According to spin-polarized r2SCAN+rVV10 on geometries relaxed without spin, a short-circuited TiN(111)/Hf0.5Zr0.5O2(001)/TiN(111) capacitor with a polar Pca2_1 film and Ti-terminated electrodes (8 cation planes thick, ordered alloy, rock-salt TiN strained to fit the film, abrupt single-domain model, polarization counted from cubic fluorite, with 1/2 O added and 1/2 H added for each outermost cation at its top interface, polarized toward the top interface) (remark: the same calculation in HSE06 missed its lab check) has an electron barrier (interface that the polarization points away from) of 0.92 eV, an electron barrier (interface that the polarization points toward) of 1.02 eV, a hole barrier (interface that the polarization points away from) of 3.71 eV and a hole barrier (interface that the polarization points toward) of 3.61 eV.